Simulation summary

r2SCAN+rVV10 run on barium nickel titanium oxide (Ba2NiTiO5) (P4/mmm) finished: volumetric mass density = 6.37 g cm⁻³, decomposition energy ΔEd (compound minus competing phases) = 46 meV atom⁻¹, cohesive energy per atom = 6.00 eV/atom
DFT-r2SCAN run on Ga2O3 (gallium(III) oxide) (C2) finished: volumetric mass density = 5.74 g cm⁻³, cohesive energy per atom = 4.82 eV/atom [measured: Ga2O3 (C2/m): cohesive energy = 4.94 eV per atom (heats of formation); Ga2O3 (α (corundum), R-3c): density = 6.4762 g/cm³ (297 K, X-ray density)]